{"formula": "InAlWO6", "sg": "P-31c", "xc": "r²SCAN", "√⟨u²⟩ per Cartesian component for In at 0 K [angstrom]": 0.033, "√⟨u²⟩ per Cartesian component for Al at 0 K [angstrom]": 0.044, "√⟨u²⟩ per Cartesian component for W at 0 K [angstrom]": 0.027, "√⟨u²⟩ per Cartesian component for O at 0 K [angstrom]": 0.052}